Computed values

Task: estimate the PBEsol result for a neutral Te interstitial in YLaSb2Te2 (space group P4mm) (24-atom cell) (remark: doubtful).
Answer: density of states within about 0.4 eV of the Fermi level 0.277 states/eV per atom

Q: What does PBE give for the (010) facet of La2 Lu1 O6 Y1 (space group Cm, monoclinic) (5.7 Å film)?
A: The ionization energy is 4.02 eV.

Task: estimate the r2SCAN+D3(BJ)-ATM result for Sc3Ga5BAl3N12 (space group P31m).
Answer: theoretical band gap 2.76 eV

Q: What does HSE06@PBE give for the (100) facet of Hf1 O2 (space group P4_2/nmc, tetragonal) (9.0 Å film)?
A: The ionization energy is 6.25 eV.

Q: What does PBEsol give for a neutral H interstitial in C49 TiSi2 (space group Cmcm) (30-atom cell)?
A: The largest shift of a host atom is 0.159 Å.

Task: estimate the rigid-ion Morse (force field) result for the (111) surface of Li2O (space group Fm-3m) (5.3 Å film).
Answer: surface energy 0.65 J/m²

Task: estimate the PBE+D3(BJ) result for a two-dimensional structure of beta-Nb3Br8 (2 layers).
Answer: ionization energy 4.49 eV

Q: What does PBE give for Pt at a substitutional site (PtIr) in Ir (1 in 27) (remark: doubtful: it includes the strain energy of another functional's geometry)?
A: The substitution energy is 0.30 eV.

Task: estimate the PBE0@PBE result for the (11-20) facet of S1 Se1 Zn2 (space group R3m, rhombohedral) (7.8 Å film).
Answer: electron affinity 3.01 eV

Task: estimate the PBEsol result for the (11-20) facet of Hg1 S2 Zn1 (space group R3m, rhombohedral) (4.0 Å film).
Answer: surface energy 0.26 J/m²

Task: estimate the PBEsol result for neutral interstitial Ag (Ag_i) in dhcp Ag (36-atom cell) (remark: doubtful).
Answer: density of states within about 0.4 eV of the Fermi level 0.246 states/eV per atom

Q: What does HSE06 give for the (11-20) facet of Ce1 O3 Sr1 (space group P3m1, trigonal) (3.8 Å film)?
A: The electron affinity is 1.52 eV.

Q: What does PBE give for a neutral Al-on-Ru antisite (8-fold site) in Ru3Rh2NiAl6 (space group C2/m) (24-atom cell)?
A: The mean outward shift of the defect site's first shell of neighbours is 0.114 Å and the largest shift of a host atom is 0.126 Å.

Q: What does PBEsol give for the (010) facet of Al1 Ga1 S3 (space group Cc, monoclinic) (9.6 Å film)?
A: The surface energy is 0.50 J/m².

Task: estimate the PBE result for the (110) facet of C1 Nb1 (space group F-43m, cubic) (8.6 Å film).
Answer: surface energy 1.95 J/m²
Measurements on C1 Nb1 (Fm-3m) find a mean surface energy of 2.35 J/m².

Q: What does r²SCAN give for the (11-20) facet of Mo1 N4 Ta1 W2 (space group P3m1, trigonal) (7.2 Å film)?
A: The work function is 4.39 eV.